Computed values

Q: What does r2SCAN meta-GGA give for BaSrYSbO6 [F-43m] (remark: has imaginary modes)?
A: The electronic permittivity is 3.81, the refractive index is 1.95, the birefringence is 0.000, the reflectance below the gap is 0.104, the electronic polarisability is 17.0 Å³ per formula unit and the highest polar longitudinal frequency is 748 cm-1.